PBEsol+DMFT run on Al1 Fe1 Hf1 Rh1 (space group F-43m, no. 216), (110) surface plane, 4.3 Å thick film finished: highest long-lived on-site d-electron moment in the paramagnetic (PM) phase = 1.022 Bohr magnetons, instantaneous d-shell moment (maximum over sites) = 1.955 Bohr magnetons, quasiparticle mass renormalization = 2.023
PBEsol+DMFT run on Co1 Ni5 (space group P4/mmm, no. 123) finished: highest long-lived on-site d-electron moment in the paramagnetic (PM) phase = 1.103 Bohr magnetons, instantaneous d-shell moment (maximum over sites) = 1.703 Bohr magnetons, quasiparticle mass renormalization = 2.336